PBEsol gives In4CN3 (space group Pm-3m, No. 221) a bulk modulus of 168 GPa.